Computed values

compound  symmetry  method  remark  result
BaPbAsCl  Pmm2, #25  BEEF-vdW  -  average volume per atom 34.8 Å3/atom
PuMg2 intermetallic  Fd-3m, #227  PET-OMat-S (machine-learned potential)  without LO-TO splitting  maximum zone-center phonon frequency (no LO-TO splitting) 333 1/cm